Simulation summary

precursor complex in the gas-phase ligand metathesis of Ta(CH<sub>3</sub>)<sub>3</sub>Cl<sub>2</sub> with SiCl(CH<sub>3</sub>)<sub>3</sub> giving Ta(CH<sub>3</sub>)<sub>2</sub>Cl<sub>3</sub> and Si(CH<sub>3</sub>)<sub>4</sub>, spin-zero state
functional: PW6B95-D3(BJ)//ωB97X-D3(BJ)
remark: not checked against measurements
enthalpy at 298 K relative to the separated reactants: -16.4 kJ/mol

intermediate complex in the ligand exchange InF<sub>3</sub> + SiH<sub>2</sub>I<sub>2</sub> → InF<sub>2</sub>I + SiH<sub>2</sub>FI in the gas phase, singlet, containing both reactant and product bonds, off the reaction pathway
functional: r²SCAN-D4//ωB97X-D3(BJ)
remark: not checked against measurements
enthalpy at 298 K relative to the separated reactants: -75.0 kJ/mol

the reactant complex of the gas-phase oxidative addition Rh(EtCp) + PH3 → RhH(EtCp)(PH2), triplet
functional: ωB97M-V//ωB97X-D3(BJ)
remark: not checked against measurements
enthalpy at 298 K relative to the separated reactants: -141.6 kJ/mol

intermediate complex in the ligand exchange InH<sub>2</sub>Cl + BH<sub>3</sub> → InH<sub>3</sub> + BH<sub>2</sub>Cl in the gas phase, singlet, with both the reactant and the product bonds
functional: r²SCAN-D4//ωB97X-D3(BJ)
remark: not checked against measurements
enthalpy at 298 K relative to the separated reactants: -93.6 kJ/mol